- c-BP(110), film thickness 16.1 Å: HSE06@PBE conduction band minimum below the vacuum level 4.72 eV
- HfZrSe2Te2 [Cm, #8], 2D sheet, 2L: rev-vdW-DF2 calculated energy band gap 0.00 eV
- V4Co2Ni2SiGe3 [Fmm2, #42]: DFT-PBE density 6.752 g cm⁻³, average nearest-neighbour interatomic distance 2.358 Å, cell parameter a 7.803 Å, unit cell dimension b 7.807 Å, lattice constant c 11.06 Å, average bond length from Si to its 4 closest atoms 2.345 Å
- In2Ga2AlP5 [Imm2]: PET-OMat-S (machine-learned potential) (remark: without LO-TO splitting) highest-frequency Γ mode without LO–TO splitting 426 cm-1
- Th2CeO6(001) [Immm, #71], film thickness 5.8 Å: DFT-HSE06 valence band maximum below the vacuum level 4.85 eV
- HfTaV4 [R-3m, #166]: DFT-r2SCAN (remark: doubtful) electronic DOS in a window of about ±0.4 eV centered on the Fermi energy 1.438 states/eV per atom
- PbBi2Te4 [R3m], sheet, 1 layer: rev-vdW-DF2 (remark: doubtful) valence band maximum below the vacuum level 5.62 eV
- Sn2Si3CGe4 [Imm2, #44]: DFT-r2SCAN electronic DOS in a window of about ±0.4 eV centered on the Fermi energy 0.102 states/eV per atom